DFT results

the gas-phase dissociative electron attachment e⁻ + TaCl3I → TaCl2I⁻ + Cl | CCSD(T)//ωB97X-D3(BJ) (remark: not checked against measurements) | 0 K thermochemical limit for the reaction 2.78 eV
the gas-phase ion-pair formation e⁻ + 2-C5F8 → C2F5⁺ + CF3CC⁻ + e⁻, parent molecule: octafluoro-2-pentyne | PBE0-D3(BJ)//ωB97X-D3(BJ) (remark: not checked against measurements) | 0 K thermochemical limit for the reaction 10.50 eV
dissociative electron ionisation of an isolated PtS$_{2}$ molecule into PtS⁺, atomic sulfur and 2 outgoing electrons | ωB97M-V//ωB97X-D3(BJ) (remark: not checked against measurements; unsure, as CCSD(T) disagrees; spin-contaminated) | 0 K thermochemical limit for the reaction 12.28 eV
gas-phase dissociative ionization e⁻ + MeOH → CH3⁺ + OH + 2 e⁻, parent molecule: methanol | B2GP-PLYP-D3(BJ)//ωB97X-D3(BJ) (remark: this method's mean absolute error is over its lab check's limit) | 0 K thermochemical limit for the reaction 13.57 eV
gas-phase ion-pair formation e⁻ + Ni(CO)3(NMe3) → Ni(CO)3⁻ + NMe3⁺ + e⁻ | B2GP-PLYP-D3(BJ)//ωB97X-D3(BJ) (remark: not checked against measurements; spin-contaminated) | 0 K thermochemical limit for the reaction 8.08 eV
S-loss channel forming MoO$_{2}$⁻ in DEA to gaseous MoO$_{2}$S | B2GP-PLYP-D3(BJ)//ωB97X-D3(BJ) (remark: not checked against measurements) | 0 K thermochemical limit for the reaction 2.60 eV
the gas-phase dissociative ionization e⁻ + MoCl4(OMe) → MoCl4 + OCH3⁺ (rearranged) + 2 e⁻ | PBE0-D3(BJ)//ωB97X-D3(BJ) (remark: not checked against measurements) | 0 K thermochemical limit for the reaction 9.48 eV
dissociative electron ionisation of an isolated WCl$_{2}$Br$_{2}$ molecule into WClBr$_{2}$⁺, atomic chlorine and 2 outgoing electrons | CCSD(T)//ωB97X-D3(BJ) (remark: not checked against measurements; a ground state's spin is unsure) | 0 K thermochemical limit for the reaction 11.84 eV
gas-phase dissociative attachment (e + Ru(OAc) → OAc + Ru⁻) | ωB97M-V//ωB97X-D3(BJ) (remark: not checked against measurements; an atom's spin-orbit lowering may be too small) | 0 K thermochemical limit for the reaction 2.97 eV
dissociative electron ionisation of an isolated SiF(OH) molecule into SiF⁺, neutral OH and 2 outgoing electrons | PBE0-D3(BJ)//ωB97X-D3(BJ) (remark: not checked against measurements) | 0 K thermochemical limit for the reaction 12.84 eV
gas-phase reaction e + OsO$_{2}$Cl → OsOCl + O⁺ + 2e | CCSD(T)//ωB97X-D3(BJ) (remark: not checked against measurements; a large triples correction; includes a large, rough spin-orbit shift) | 0 K thermochemical limit for the reaction 19.45 eV
ionizing collision of an electron with a free IrCl2Br2 molecule producing IrClBr2 + Cl⁺ + 2e | r2SCAN-D4//ωB97X-D3(BJ) (remark: not checked against measurements; a ground state's spin is unsure) | 0 K thermochemical limit for the reaction 15.46 eV
gas-phase dissociative ionization e⁻ + SiMe(OH)2 → SiMe(OH)⁺ + OH + 2 e⁻ | ωB97M-V//ωB97X-D3(BJ) (remark: not checked against measurements) | 0 K thermochemical limit for the reaction 11.93 eV
Ru(allyl)(g) + e⁻ → Ru(g) + allyl⁻(g) | ωB97M-V//ωB97X-D3(BJ) (remark: not checked against measurements; an atom's spin-orbit lowering may be too small) | 0 K thermochemical limit for the reaction 2.29 eV
gas-phase dissociative electron attachment e⁻ + Mo(CO)2(PMe3) → Mo(CO)(PMe3)⁻ + CO | PBE0-D3(BJ)//ωB97X-D3(BJ) (remark: not checked against measurements; a ground state's spin is unsure) | 0 K thermochemical limit for the reaction 2.16 eV
gas-phase ion-pair formation e⁻ + AsMe2(iPr) → AsMe2⁻ + iPr⁺ + e⁻ | ωB97M-V//ωB97X-D3(BJ) (remark: not checked against measurements) | 0 K thermochemical limit for the reaction 9.12 eV
gas-phase dissociative electron attachment e⁻ + 4-ClC6H4NH2 → C6H4Cl⁻ (SMILES Clc1cc[c]cc1) + NH2, parent molecule: 4-chloroaniline | ωB97M-V//ωB97X-D3(BJ) (remark: not checked against measurements) | 0 K thermochemical limit for the reaction 3.04 eV
Cl⁻ production by DEA to gas-phase RuCl(OH) with Ru(OH) as the neutral fragment | r2SCAN-D4//ωB97X-D3(BJ) (remark: not checked against measurements) | 0 K thermochemical limit for the reaction 0.81 eV
the gas-phase dissociative electron attachment e⁻ + Ta(NtBu)(NH2)3 → Ta(NH2)3⁻ + NtBu | PBE0-D3(BJ)//ωB97X-D3(BJ) (remark: not checked against measurements) | 0 K thermochemical limit for the reaction 6.07 eV
gas-phase dissociative ionization e⁻ + nBu → CH3CH2CH2CH⁺ (rearranged) + H + 2 e⁻, parent molecule: butyl radical | ωB97M-V//ωB97X-D3(BJ) (remark: not checked against measurements) | 0 K thermochemical limit for the reaction 10.69 eV
the gas-phase dissociative ionization e⁻ + SbFCl → SbCl + F⁺ + 2 e⁻ | ωB97M-V//ωB97X-D3(BJ) (remark: not checked against measurements) | 0 K thermochemical limit for the reaction 21.78 eV
the gas-phase ion-pair formation e⁻ + In(NEtMe)3 → In(NEtMe)2⁻ + NEtMe⁺ (rearranged) + e⁻ | B2GP-PLYP-D3(BJ)//ωB97X-D3(BJ) (remark: not checked against measurements) | 0 K thermochemical limit for the reaction 5.56 eV
gas-phase dissociative ionization e⁻ + BMe(AsH3) → B(AsH3) + CH3⁺ + 2 e⁻ | CCSD(T)//ωB97X-D3(BJ) (remark: not checked against measurements; a ground state's spin is unsure) | 0 K thermochemical limit for the reaction 13.51 eV
gas-phase reaction e + CHF$_{2}$Br → CF$_{2}$Br + H⁺ + 2e | ωB97M-V//ωB97X-D3(BJ) | 0 K thermochemical limit for the reaction 17.72 eV